Calculated properties

We ran HSE on cubic Cs<sub>2</sub>HfI<sub>6</sub> [No. 225] and found that its theoretical E<sub>g</sub> is 3.01 eV.